Simulation summary

1. Al6Mn2YLa in Fm-3m: PBEsol+DMFT largest lasting moment of a d shell in the paramagnet 0.230 μB, largest instantaneous moment of a d shell 1.824 μB, mass enhancement of the quasiparticles 1.214
2. VZrHfS6 in R3: PBEsol+DMFT largest lasting moment of a d shell in the paramagnet 1.069 μB, largest instantaneous moment of a d shell 1.905 μB
3. MgRhCoSi in F-43m: PBEsol+DMFT largest lasting moment of a d shell in the paramagnet 0.207 μB, largest instantaneous moment of a d shell 1.344 μB
4. CaPdIn2, (001) film, about 8 Å thick: PBEsol+DMFT largest lasting moment of a d shell in the paramagnet 0.000 μB, largest instantaneous moment of a d shell 0.613 μB, mass enhancement of the quasiparticles 1.002
5. NbTaSr2N2O4 in I4: PBEsol+DMFT largest lasting moment of a d shell in the paramagnet 0.045 μB, largest instantaneous moment of a d shell 1.457 μB
6. WMoSr2O6 in C2/m: PBEsol+DMFT largest lasting moment of a d shell in the paramagnet 1.104 μB, largest instantaneous moment of a d shell 1.978 μB, mass enhancement of the quasiparticles 2.194
7. Cu2InFeSe4 in I-42m, Cd substituting for Cu, 1 in 8: PBEsol+DMFT largest lasting moment of a d shell in the paramagnet 3.231 μB, largest instantaneous moment of a d shell 3.320 μB
8. TlFe2S2(100) surface in I4/mmm, 5.4 Å film: PBEsol+DMFT largest lasting moment of a d shell in the paramagnet 1.582 μB, largest instantaneous moment of a d shell 2.234 μB, mass enhancement of the quasiparticles 3.106
9. NiFe3(100) surface in Immm, 8.6 Å film: PBEsol+DMFT largest lasting moment of a d shell in the paramagnet 2.717 μB, largest instantaneous moment of a d shell 2.873 μB
10. MoNb2HfO6 in R3: PBEsol+DMFT largest lasting moment of a d shell in the paramagnet 1.321 μB, largest instantaneous moment of a d shell 1.879 μB
11. Cu2SiSe4(101) surface in I-42m, 9.5 Å film: PBEsol+DMFT largest lasting moment of a d shell in the paramagnet 0.023 μB, largest instantaneous moment of a d shell 0.418 μB, mass enhancement of the quasiparticles 1.008
12. Al6Ni2Pt3Co in C2/m, cadmium atom occupying an aluminum lattice site (next to 2 Co, 2 Ni and 4 Pt), 1 in 12: PBEsol+DMFT (remark: not the ground state) largest lasting moment of a d shell in the paramagnet 0.755 μB, largest instantaneous moment of a d shell 1.470 μB